Calculated properties

Within r2SCAN+rVV10, the reaction CH2CH(CH3)2* → H* + CH2C(CH3)2(g) (β-hydride elimination; the group's β H atom goes to the Si atom that bore the alkyl) at the two atoms of one dimer (Si-CH2CH(CH3)2 and Si-H) on otherwise H-covered Si(001)-2×1 (2.36 nm² cell) is found to have a zero-point correction to the activation barrier of -0.17 eV and a zero-point correction to the reaction energy (to the separated products) of -0.17 eV.

Within r2SCAN+rVV10, the etch step (*O)Si(OH)3 + H2O(g) + NH3(g) → *OH + NH3(g) + Si(OH)4(g) (H2O breaking the last Si-O back bond, with NH3 as the proton's relay; once the site has reacted with 2 H2O) on α-cristobalite SiO2(101) with 4.9 single silanols per nm² (1.63 nm² cell) is found to have a zero-point energy correction to the barrier relative to the adsorbed reactant of -0.04 eV, a ΔZPE (separated reactants → TS) of 0.17 eV, a change in zero-point energy on co-adsorption of the two molecules before they react of 0.20 eV and a zero-point energy correction to the reaction energy from separated reactants to separated products of -0.02 eV.